DFT results

* Pd5Au [#65]: r2SCAN+rVV10 volume per atom 15 Å^3/atom
* HfTa2C2 [#71]: DFT (r2SCAN) volume per atom 14 Å^3/atom
* KCuSe2 [#127], spin-unpolarized: rev-vdW-DF2 volume per atom 26 Å^3/atom
* Li2Ta4O11 [#167]: r2SCAN+rVV10 volume per atom 12 Å^3/atom